HSE06 hybrid DFT run on barium gadolinium oxide (Ba3Gd4O9) in No. 155 finished: theoretical band gap = 4.60 eV
r2SCAN meta-GGA run on (10-11)-oriented Fe6Si2B surface in No. 189 finished: surface energy σ = 2.40 J m-2
GGA-PBEsol run on V-In compound V3In in No. 223 (remark: the magnetic order is undecided) finished: maximum local moment m_max = 0.10 μB, magnetization = 0.08 T, spin polarization ratio at the Fermi energy (absolute value) = 3 %, energy by which FM order is favored over the best competing order = 0.0 meV per magnetic atom
r2SCAN meta-GGA run on In2SiO3 in P1 finished: net magnetic moment μ = 0.00 μ_B/atom
r2SCAN+rVV10 run on CPN3 in No. 5 finished: average volume per atom = 10.6 Å³/atom
r2SCAN meta-GGA run on Ni-Rh-In compound Ni2RhIn in No. 216 finished: mass density = 10.12 g/cc, formation energy with respect to competing phases = 194 meV per atom, atomisation energy per atom = 4.35 eV/atom, electronic density of states at the Fermi level N(EF) = 0.76 per eV per atom
r2SCAN meta-GGA run on Cr5B2 in Cmmm finished: net magnetic moment μ = 0.00 μ_B/atom
r2SCAN+rVV10 run on RhOSe in No. 147 finished: average volume per atom = 15.8 Å³/atom
r2SCAN meta-GGA run on TiPtCu2 in Pnma finished: average volume per atom = 13.5 Å³/atom
r2SCAN meta-GGA run on calcium zinc tin nitride (CaZnSnN2) in No. 14 finished: net magnetic moment μ = 0.00 μ_B/atom
DD-r2SCANH run on calcium cobalt oxide (CaCo2O4) in No. 91 finished: theoretical band gap = 3.89 eV
r2SCAN meta-GGA run on Li-Hf-Pt-Al compound LiHfPtAl in No. 216 finished: average volume per atom = 16.1 Å³/atom
r2SCAN meta-GGA run on Cu5Ti5Ta4VO25 in P21 finished: bulk modulus B0 = 74 GPa
r2SCAN meta-GGA run on AlGe3N5 in No. 8 finished: net magnetic moment μ = 0.00 μ_B/atom
r2SCAN meta-GGA run on BeMoN2 in R3m, (11-20) surface finished: valence band maximum below the vacuum level = 4.11 eV
r2SCAN meta-GGA run on Mn-Pd-Pt compound MnPdPt2 in No. 123 finished: bulk modulus B0 = 201 GPa
the learned potential PET-MAD, at its own relaxed structure and not DFT's run on CaAl2S4 in P-3m1 finished: V0 (MLIP-relaxed structure) = 22.55 Å³/atom, E_f (MLIP energies, MLIP-relaxed geometries) = -1.523 eV/atom, MLIP energy above competing phases (MLIP-relaxed structures) = 115 meV per atom
r2SCAN meta-GGA run on Co-Ni-Cu compound CoNi2Cu2 in No. 129 (remark: the magnetic order is undecided) finished: net magnetic moment μ = 0.62 μ_B/atom
GGA-PBEsol run on Tc-Fe-Co compound TcFe2Co in No. 63 finished: bulk modulus B0 = 322 GPa
r2SCAN meta-GGA run on molybdenum manganese carbide (MoMn2C) in No. 62 finished: theoretical band gap = 0.00 eV
r2SCAN meta-GGA run on cobalt silicide (Co2Si) in No. 140, (211) surface finished: E_vac − EF = 4.69 eV
r2SCAN+rVV10 run on niobium sulfide (Nb3S4) in No. 176 finished: net magnetic moment μ = 0.00 μ_B/atom
r2SCAN+rVV10 run on Zn2TeS in I4/mmm finished: theoretical band gap = 1.74 eV [measured: ZnS0.5Te0.5 (alloy): band gap = 2.36 eV]
r2SCAN meta-GGA run on Ba3NbAs3O in No. 62 finished: average volume per atom = 32.4 Å³/atom